First-principles data

At the r2SCAN, for the best-conducting or the mean polarisation level, Ti3MoGa2 (P-3m1) (remark: above a zero of ε1 at 0.29 eV that is too damped to count) shows an energy of the lowest plasmon for the best-conducting or the mean polarisation of 18.03 eV.